First-principles data

compound & symmetry & system & method & result \\
\hline
Ir5Pt & No. 65 & - & r2SCAN & a-axis length 3.855 Å; b 11.61 Å; unit cell dimension c 3.855 Å; calculated density 22.25 g cm⁻³; average nearest-neighbor distance ⟨dNN⟩ 2.690 Å; smallest first-neighbour distance of iridium 2.663 Å \\
InGa2N2As & P3m1 & at 15 GPa & r2SCAN & a-axis length 3.434 Å; unit cell dimension c 8.592 Å; calculated density 6.759 g cm⁻³; average nearest-neighbor distance ⟨dNN⟩ 1.989 Å; smallest first-neighbour distance of arsenic 2.269 Å; d_max from As to its first coordination shell 2.509 Å \\
ordered W0.5Mo0.5Pt2 & No. 123 & +1.6% [001] uniaxial strain & r2SCAN & a-axis length 2.746 Å; unit cell dimension c 12.22 Å; calculated density 19.10 g cm⁻³; average nearest-neighbor distance ⟨dNN⟩ 2.746 Å; smallest first-neighbour distance of tungsten 2.746 Å; d_max from W to its first coordination shell 2.749 Å \\
CuIn3Sb2Te2 & No. 115 & - & r2SCAN & a-axis length 4.543 Å; unit cell dimension c 12.71 Å; calculated density 5.740 g cm⁻³; average nearest-neighbor distance ⟨dNN⟩ 2.741 Å \\